Calculated properties

GGA-PBEsol predicts that GaN, layered hexagonal, buckling suppressed by constraint, Sc dopant on 25% of cation sites (epitaxially strained to the (0001) plane of the wurtzite phase at +3% biaxial strain, single Ga<sub>36</sub>Sc<sub>12</sub>N<sub>48</sub> SQS) (remark: the same calculation in HSE06 missed its lab check) has a calculated bandgap energy (counting any defect levels) of 1.7 eV. optB86b-vdW predicts that a 5-layer stack of MoS2 in AbA BcB AbA BcB CbC stacking (sites lettered from the bottom, anions in capitals) (remark: not checked against measurements) has a calculated bandgap energy of 1.0 eV. r2SCAN+rVV10 gives ZrO<sub>2</sub>, tetragonal, S.G. P42/nmc, cation sites 6.25% La and 6.25% Ta (zero stress, one Zr<sub>28</sub>La<sub>2</sub>Ta<sub>2</sub>O<sub>64</sub> special quasirandom structure (SQS)) (remark: not checked against measurements) a calculated bandgap energy (counting any defect levels) of 4.3 eV. DFT-LDA gives wurtzite AlN with 16.7% Mg and 8.33% Ta on the cation sublattice ((0001) film, ε<sub>xx</sub> = ε<sub>yy</sub> = +3%, single SQS cell (Al<sub>36</sub>Mg<sub>8</sub>Ta<sub>4</sub>N<sub>48</sub>)) (remark: the same calculation in HSE06 missed its lab check) a calculated bandgap energy (counting any defect levels) of 2.0 eV. HSE06 on r2SCAN+rVV10 geometries gives HfO<sub>2</sub> in space group Pca2₁ (No. 29) ((101) film, biaxial in-plane strain of 0%) (remark: not checked against measurements) a calculated bandgap energy of 6.2 eV. GGA-PBEsol gives rutile-structured TiO<sub>2</sub> with Ti-site Si substitution (4 in 8 f.u.) (SG Cm, 1 SQS cell, unstressed) (remark: not checked against measurements) a calculated bandgap energy of 1.6 eV. HSE06 on r2SCAN+rVV10 geometries gives B3-type ZnO with Be at 16.7% cation-site occupancy (zero stress, one Zn<sub>40</sub>Be<sub>8</sub>O<sub>48</sub> special quasirandom structure (SQS)) (remark: this method missed its lab check) a calculated bandgap energy (counting any defect levels) of 3.0 eV. HSE predicts that Gd-substituted wurtzite Al<sub>0.67</sub>Sc<sub>0.33</sub>N (4.17% cation-site substitution) (zero stress, one Al<sub>30</sub>Sc<sub>16</sub>Gd<sub>2</sub>N<sub>48</sub> special quasirandom structure (SQS)) (remark: this method missed its lab check; 4f levels left out) has a calculated bandgap energy (counting any defect levels) of 4.5 eV. HSE06 on r2SCAN+rVV10 geometries predicts that Hf<sub>0.5</sub>Zr<sub>0.5</sub>O<sub>2</sub>:Mg (Pca2₁, 3.12% cation-site substitution, 1.56% of O sites vacant for charge balance) (epitaxially strained to the (111) plane of the polar phase at -2% biaxial strain, in its own lowest-energy orientation, single Zr<sub>16</sub>Hf<sub>15</sub>MgO<sub>63</sub> SQS) (remark: not checked against measurements) has a calculated bandgap energy (counting any defect levels) of 5.3 eV. HSE06 on r2SCAN+rVV10 geometries gives wurtzite GaN with B on 16.7% of the cation sites ((0001) film at +1% biaxial strain, one quasi-random Ga40B8N48 cell) (remark: this method missed its lab check) a calculated bandgap energy (counting any defect levels) of 3.7 eV. HSE06 on r2SCAN+rVV10 geometries predicts that layered hexagonal phase of GaN containing magnesium at 16.7% and niobium at 8.33% of the cation sites, constrained to stay flat (zero stress, one Ga<sub>36</sub>Mg<sub>8</sub>Nb<sub>4</sub>N<sub>48</sub> special quasirandom structure (SQS)) (remark: this method missed its lab check) has a calculated bandgap energy (counting any defect levels) of 1.9 eV. HSE06 on r2SCAN+rVV10 geometries gives the polar Pca2₁ phase of ZrO<sub>2</sub> with 6.25 cat.% La and 6.25 cat.% Ta ((001) film, ε<sub>xx</sub> = ε<sub>yy</sub> = 0%, single SQS cell (Zr<sub>28</sub>La<sub>2</sub>Ta<sub>2</sub>O<sub>64</sub>)) (remark: not checked against measurements) a calculated bandgap energy (counting any defect levels) of 5.2 eV. HSE06 on r2SCAN+rVV10 geometries gives P21/c Hf<sub>0.5</sub>Zr<sub>0.5</sub>O<sub>2</sub> co-doped with 6.25% Al and 3.12% Ce on the cation sublattice, charge-compensated by vacancies on 1.56% of O sites (zero stress, one Zr<sub>15</sub>Hf<sub>14</sub>Al<sub>2</sub>CeO<sub>63</sub> special quasirandom structure (SQS)) (remark: not checked against measurements) a calculated bandgap energy (counting any defect levels) of 3.9 eV. HSE06 on r2SCAN+rVV10 geometries predicts that a 5-layer stack of WS2 in AbA BcB CaC AbA BaB stacking (sites lettered from the bottom, anions in capitals) (remark: not checked against measurements) has a calculated bandgap energy of 1.6 eV. DD-PBE0 on r2SCAN+rVV10 geometries gives Ruddlesden-Popper Ba2ZrO4 (I4/mmm) (remark: functionals give different space groups) a calculated bandgap energy of 5.1 eV. r2SCAN+rVV10 predicts that AlN, layered hexagonal, buckling suppressed by constraint, In dopant on 8.33% of cation sites (epitaxially strained to the (0001) plane of the wurtzite phase at +2% biaxial strain, single Al<sub>44</sub>In<sub>4</sub>N<sub>48</sub> SQS) (remark: the same calculation in HSE06 missed its lab check) has a calculated bandgap energy (counting any defect levels) of 3.4 eV. GGA-PBEsol gives HfO<sub>2</sub> (Pbcn, SG 60) with barium at 3.12% of cation sites, charge neutrality being kept by oxygen vacancies at 1.56% of oxygen sites (zero stress, one Hf<sub>31</sub>BaO<sub>63</sub> special quasirandom structure (SQS)) (remark: not checked against measurements) a calculated bandgap energy (counting any defect levels) of 4.0 eV. HSE06 on r2SCAN+rVV10 geometries predicts that defective TiO<sub>2</sub> (structure type α-PbO<sub>2</sub>) with 1 O missing and 1 Ti substituted by Ca in 8 f.u. (lowest-energy config. found, stress σ = 0, s.g. P1) (remark: not checked against measurements; the α-PbO2-type cell is partly reconstructed; the α-PbO2-type cell's phonons weren't tested) has a calculated bandgap energy of 4.2 eV. r2SCAN+rVV10 gives antipolar orthorhombic Hf<sub>0.5</sub>Zr<sub>0.5</sub>O<sub>2</sub> (Pbca) with 12.5 cat.% Y, 6.25 cat.% Ti and charge-compensating oxygen vacancies (3.12% of O sites) (zero stress, one Hf<sub>13</sub>Zr<sub>13</sub>Y<sub>4</sub>Ti<sub>2</sub>O<sub>62</sub> special quasirandom structure (SQS)) (remark: not checked against measurements) a calculated bandgap energy (counting any defect levels) of 3.2 eV. GGA-PBEsol gives monoclinic P21/c HfO<sub>2</sub> doped with 18.8% Si on the cation sites (zero stress, one Hf<sub>26</sub>Si<sub>6</sub>O<sub>64</sub> special quasirandom structure (SQS)) (remark: not checked against measurements; the monoclinic phase is strongly distorted) a calculated bandgap energy (counting any defect levels) of 3.7 eV. HSE06 on r2SCAN+rVV10 geometries predicts that monoclinic (P21/c) ZrO2 with In on 6.25% of the cation sites and compensating vacancies on 1.56% of the O sites (clamped to the polar phase's (111) plane at +2% biaxial strain, in its own lowest orientation, one quasi-random Zr30In2O63 cell) (remark: not checked against measurements) has a calculated bandgap energy (counting any defect levels) of 4.8 eV. HSE06 on r2SCAN+rVV10 geometries predicts that AlN, layered hexagonal, buckling suppressed by constraint, Ge dopant on 12.5% and compensating V<sub>cation</sub> on 4.17% of cation sites (zero stress, one Al<sub>40</sub>Ge<sub>6</sub>N<sub>48</sub> special quasirandom structure (SQS)) (remark: this method missed its lab check) has a calculated bandgap energy (counting any defect levels) of 3.8 eV. r2SCAN+rVV10 gives the 180° domain wall on (21-30) in wurtzite ZnO (an IDB* with a kink every 2½ cells, whose step moves those kinks, at +4% biaxial strain across the polar axis) (remark: not checked against measurements; small changes of the gap are unreliable) a calculated bandgap energy (of a single domain, on the supercell's k-mesh) of 1.2 eV, a calculated bandgap energy (with the walls, on the supercell's k-mesh) of 1.2 eV, a VBM energy measured from the VBM of a single domain of 0.01 eV and a CBO relative to a single domain of 0.01 eV. rev-vdW-DF2 gives a bilayer of H-MoSTe (Te-Mo-S from the bottom) on MoSe2 in AbA CbC stacking (sites lettered from the bottom, anions in capitals, strained to a common lattice) (remark: not checked against measurements) a calculated bandgap energy of 0.8 eV.